DFT results

SrCa₄La₂Hg in #123
functional: r²SCAN
cell volume per atom: 41 Å³/atom